Simulation summary

Q: What does r2SCAN+rVV10//rev-vdW-DF2 give for *CH₃C(CH)(O)O + *O → *CH₃C(C)(O)O + *OH on Ir(100) (remark: not checked against measurements)?
A: The ΔE of reaction with adsorbates at infinite separation is 0.05 eV.

Task: estimate the optB88-vdW//rev-vdW-DF2 result for the elementary step CH₃CNCH₂* → CH₃CNCH* + H* at the Co/Si-terminated (110) surface of CoSi₂ (remark: not checked against measurements).
Answer: ΔE of reaction with adsorbates at infinite separation 0.43 eV

Q: What does rev-vdW-DF2 on r2SCAN+rVV10 geometries give for the reaction Ti-O + NH3 → Ti-NH2 + H-O of one molecule with one Ti-O bond in a-SrTiO₃ (at a single typical bond 1.83 Å long, where the attacked titanium has 5 Ti–O bonds and the leaving oxygen has 2 O–Ti and 2 O–Sr bonds, the reacting one at 90°, 94° and 129° to the others) (remark: the same calculation in r2SCAN+rVV10 missed its lab check on reaction energies; a learned potential made the glass; other bonds change too; the search is unsure in glasses with a metal; the attacked bond doesn't fully break)?
A: The net reaction energy E_rxn (reference: molecule in vacuum and empty glass matrix, negative values favorable) is 1.22 eV.

Q: What does RPBE//rev-vdW-DF2 give for the reaction (EtCp)* → cyclo[C(CHCH3)CHCHCHCH]* + H* on Ni/Si-terminated NiSi(010) (axes b < a < c) (remark: not checked against measurements)?
A: The ΔE of reaction with adsorbates at infinite separation is -0.29 eV.

Task: estimate the optB88-vdW//rev-vdW-DF2 result for the reaction Ti(CH3)Cp2* → Ti(CH3)(Cp)* + (Cp)* on Si/Ti-terminated Ti5Si3(0001) (remark: this method puts whole depositions too far uphill; the program warned about an electronic state; an adsorbate's ring lies on the surface, and has nearly left its metal).
Answer: ΔE of reaction with adsorbates at infinite separation -0.27 eV

Q: What does RPBE//rev-vdW-DF2 give for the MoO₂Cl₂* + SiCl₃* → MoO₂Cl* + SiCl₄* step on the (110) surface of Mo₅Si₃ with Si termination (remark: this method puts whole depositions too far uphill)?
A: The ΔE of reaction with adsorbates at infinite separation is 0.02 eV.

Q: What does rev-vdW-DF2 give for the elementary step CH₃C(CH)O* → CH₂C(CH)O* + H* on the Al/Cu-terminated η2-CuAl(001) surface, with cell axes ordered b < c < a (remark: not checked against measurements)?
A: The ΔE of reaction with adsorbates at infinite separation is 0.34 eV.

Task: estimate the rev-vdW-DF2//r2SCAN+rVV10 result for the reaction NH2N(CH3)2(g) → NH2* + N(CH3)2* (dissociative adsorption) at the two atoms of one dimer (bare As and bare As) on clean GaAs(001)-c(4×4)β (the dimer is the middle one of its block, 1.28 nm² cell) (remark: not checked against measurements; other bonds change too).
Answer: reaction energy with the separated reactants as the zero of energy, to the product -0.03 eV

Q: What does RPBE//r2SCAN+rVV10 give for the ligand transfer F* + AlCl(CH3)2 → Cl* + AlF(CH3)2, which hands Cl to a top Al atom (originally bonded to 6 F; already with 1 Cl in place of as many F) on α-AlF3(01-12) at its sixfold site (1.92 nm² cell) (remark: not checked against measurements; the ligand ends on another atom)?
A: The ΔE_rxn (separated reactants → separated products) is 0.20 eV.

Task: estimate the rev-vdW-DF2 result for the reaction Al(C2H5)2(EtCp)* → Al(C2H5)(EtCp)* + C2H5* on Al-terminated Ni2Al3(10-11) (remark: this method puts whole depositions too far uphill; an adsorbate's ring lies on the surface, and has nearly left its metal).
Answer: ΔE of reaction with adsorbates at infinite separation -0.50 eV

Task: estimate the rev-vdW-DF2//r2SCAN+rVV10 result for the etch step *OH + *OH → *O + H2O(g) (H2O forming from OH and a neighbouring OH; once the site has reacted with 2 HCl) on bare bixbyite In2O3(111) (1.78 nm² cell) (remark: not checked against measurements; other bonds change too; the initial surface may have a lower form).
Answer: reaction energy (to the separated products, at the best site found) 1.94 eV

Q: What does r2SCAN+rVV10 give for the reaction Zn-O + HF → Zn-F + H-O of one molecule with one Zn-O bond in a-Zn₂SiO₄ (at one 2.03 Å Zn–O bond chosen for a low-energy product, with the attacked Zn bonded to 4 O and the leaving O bonded to 1 Si and 2 Zn at 91° and 139° to the bond) (remark: this method missed its lab check on reaction energies; a learned potential made the glass; other bonds change too; the search is unsure in glasses with a metal; the molecule splits at another bond first; the attacked bond doesn't fully break)?
A: The net reaction energy E_rxn (reference: molecule in vacuum and empty glass matrix, negative values favorable) is -1.76 eV.